Simulation summary

We ran HISS on aluminum monotelluride in Fm3̄m and found that its D(E) averaged from about 0.4 eV below to about 0.4 eV above EF is 0.336 states/eV per atom. When CaMg2NAs in P4/mmm is calculated with HSE06, the cell volume per atom is 17 Å^3/atom.